Q: What does rev-vdW-DF2 give for Nb$_{3}$WS$_{7}$Te (Pm) (-1.2% biaxial strain in the (001) plane)?
A: The atomic volume is 19.6 Å³ per atom.

Task: estimate the DFT-LDA result for Cd$_{2}$TlFe$_{3}$ (P4/mmm) (remark: without LO-TO splitting).
Answer: top zone-centre optical mode 231 cm⁻¹

Task: estimate the HSEsol result for Sn$_{2}$AuPt$_{9}$ (P4/mmm) (+3% biaxial strain in the (001) plane).
Answer: theoretical band gap 0.00 eV

Q: What does HISS give for Nb$_{2}$PtS$_{4}$Se$_{2}$ (C2/m) (+2.4% biaxial strain in the (010) plane)?
A: The theoretical band gap is 0.00 eV.

Q: What does PET-OMat-S (machine-learned potential) give for Mn$_{4}$NbSc (P4/mmm)?
A: The formation energy per atom is 0.01 eV atom⁻¹.

Q: What does DFT-LDA give for SeOF$_{2}$ (selenium oxydifluoride) (Pca2$_{1}$) (remark: doubtful)?
A: The effective mass of electrons is 0.72 m₀.

Q: What does GGA-PBEsol give for Bi$_{2}$RuO$_{6}$ (C2/m)?
A: The DOS within ~0.4 eV of E$_{F}$ is 0.336 states/eV per atom.

Q: What does r2SCAN meta-GGA give for L12 Cu$_{3}$Au?
A: The formation energy per atom is -0.04 eV atom⁻¹.
As measured, Cu3Au (Pm-3m) has a formation enthalpy of -26.8 kJ/mol (L12).

Q: What does rSCAN give for Rh$_{3}$TaB (Pm$\bar{3}$m) (on the lattice of HfRh3B)?
A: The theoretical band gap is 0.00 eV.

Q: What does BLYP give for LaIn$_{2}$NaP$_{2}$ (P$\bar{3}$m1)?
A: The DOS within ~0.2 eV of E$_{F}$ is 0.641 states/eV per atom.

Q: What does GGA-PBEsol give for Ag$_{4}$Pt$_{4}$ScY$_{3}$ (Cm) (+3.6% uniaxial strain along [100], other dimensions held)?
A: The DOS within ~0.4 eV of E$_{F}$ is 0.484 states/eV per atom, the strain energy is 13.22 meV atom⁻¹ and the σ$_{uniaxial}$ (tensile > 0) is 5.774 GPa.

Q: What does HSE06 hybrid DFT give for AgRu$_{5}$Nb$_{4}$ (C2/m)?
A: The theoretical band gap is 0.00 eV.